{"formula": "hexagonal BeO(11-20)/tetragonal TeO2(101) interface", "xc": "r2SCAN+rVV10 with HSE06 band edges", "valence offset (film less substrate) [eV]": -0.317, "conduction offset (film less substrate) [eV]": 5.15}
{"formula": "F-43m YPtSb(110) on Fm-3m KI(100)", "xc": "r2SCAN+rVV10", "work of separation [J/m²]": 0.467, "shortest distance across [Å]": 3.12, "interface dipole [eV]": 1.29}
{"formula": "ZrSe2 on WSeS", "xc": "r2SCAN+rVV10", "binding energy [meV/Å²]": 15.6, "spacing [Å]": 3.42, "interface dipole [eV]": 0.0468}
{"formula": "Ni(001) on GeO2(0001) (quartz structure)", "xc": "r2SCAN+rVV10", "spacing [Å]": 1.60}
{"formula": "orthorhombic V3B4(001) deposited on cubic BN(110)", "xc": "r2SCAN+rVV10", "remark": "this method failed a lab check: work of separation", "work of separation [J/m²]": 2.49}
{"formula": "Cd deposited on AlSb(110)", "xc": "r2SCAN with HSE06 band edges", "remark": "this method failed a lab check: a barrier's change between two contacts on one III–V crystal; this method failed a lab check: a barrier's change between two nitrides or other such compounds on Si or Ge", "electron barrier [eV]": 1.19, "hole barrier [eV]": 0.385}
{"formula": "Fm-3m Cu(111) on C2/m Y2Si2O7(110)", "xc": "r2SCAN+rVV10 with HSE06 band edges", "remark": "this method failed a lab check: a barrier's change between two metals on one substrate", "electron barrier [eV]": 2.47, "hole barrier [eV]": 4.14}
{"formula": "cubic Ag(111)/orthorhombic SrTa2O6(100) contact", "xc": "r2SCAN+rVV10 with HSE06 band edges", "remark": "this method failed a lab check: a barrier's change between two metals on one substrate", "electron barrier [eV]": 0.474, "hole barrier [eV]": 4.33}
{"formula": "cubic Ag(110) deposited on hexagonal Hf5Al3N(10-10)", "xc": "r2SCAN+rVV10", "work of separation [J/m²]": 2.58, "shortest distance across [Å]": 2.51, "contact potential [eV]": -0.468}
{"formula": "cubic TiN(100)/cubic K2PdCl6(100) contact", "xc": "r2SCAN+rVV10 with HSE06 band edges", "remark": "this method failed a lab check: a barrier's change between two metals on one substrate", "electron barrier [eV]": 0.426, "hole barrier [eV]": 1.71}
{"formula": "WSi2 deposited on Si(110)", "xc": "r2SCAN with HSE06 band edges", "remark": "this method failed a lab check: a barrier's change on adding atoms", "electron barrier [eV]": 0.573, "hole barrier [eV]": 0.546, "expt.": "WSi2 on Si: Schottky barrier for electrons 0.65 eV (single crystal, n-type, 4e15 cm-3 P; hexagonal WSi2 formed at 450 C, I-V), Schottky barrier for holes 0.44 eV (p-type)"}
{"formula": "Fm-3m ScSb(100) on P-3m1 BaMg2P2(10-11)", "xc": "r2SCAN+rVV10", "remark": "this method failed a lab check: work of separation", "work of separation [J/m²]": 0.803}
{"formula": "Fd-3m ZrMo2(111) on Fm-3m Be2C(111)", "xc": "r2SCAN+rVV10", "remark": "this method failed a lab check: work of separation", "work of separation [J/m²]": 3.01}
{"formula": "tetragonal Sn(100) deposited on cubic Sc3InN(110)", "xc": "r2SCAN+rVV10", "work of separation [J/m²]": 1.86, "shortest distance across [Å]": 2.86, "contact potential [eV]": 1.19}
{"formula": "tetragonal TaO2(100) deposited on trigonal Sb2Te(0001)", "xc": "r2SCAN+rVV10", "work of separation [J/m²]": 0.242, "shortest distance across [Å]": 3.08, "contact potential [eV]": 0.262}
{"formula": "Fddd TiGe2(010) on R-3m Bi(0001)", "xc": "r2SCAN+rVV10", "work of separation [J/m²]": 0.870, "shortest distance across [Å]": 2.88, "contact potential [eV]": 0.488}
{"formula": "Im-3m V(110) on P21/m PbTi3O7(001)", "xc": "r2SCAN+rVV10 with HSE06 band edges", "remark": "this method failed a lab check: a barrier's change between two metals on one substrate", "electron barrier [eV]": 0.609, "hole barrier [eV]": 2.68}
{"formula": "Sc2Se3", "sg": "Fddd", "xc": "r2SCAN", "magnetic moment [μB/atom]": 0.0}
{"formula": "tetragonal Rb2HgO2(001) deposited on cubic SiGe(110)", "xc": "r2SCAN+rVV10", "work of separation [J/m²]": 0.269, "shortest distance across [Å]": 3.51, "interface dipole [eV]": -2.32}
{"formula": "hexagonal Nb4AlC3(0001) deposited on cubic Cu(111), fit 2", "xc": "r2SCAN+rVV10", "work of separation [J/m²]": 4.16, "shortest distance across [Å]": 2.54, "contact potential [eV]": -0.318}
{"formula": "P4/mmm PdHg(110) on Fm-3m Cu(111)", "xc": "r2SCAN+rVV10", "work of separation [J/m²]": 2.66, "shortest distance across [Å]": 2.56, "contact potential [eV]": -0.487}
{"formula": "cubic KF(100) deposited on trigonal CaCd2As2(0001)", "xc": "r2SCAN+rVV10", "work of separation [J/m²]": 0.468, "shortest distance across [Å]": 2.39, "interface dipole [eV]": -1.53}
{"formula": "rhombohedral RbHoS2(0001)/cubic InP(111)B interface, fit 2", "xc": "r2SCAN+rVV10 with HSE06 band edges", "remark": "4f levels left out", "valence offset (film less substrate) [eV]": -0.892, "conduction offset (film less substrate) [eV]": 0.881}
{"formula": "orthorhombic MoO3(100) deposited on orthorhombic Na2S5(011)", "xc": "r2SCAN+rVV10", "work of separation [J/m²]": 0.278, "shortest distance across [Å]": 2.47, "interface dipole [eV]": 1.95}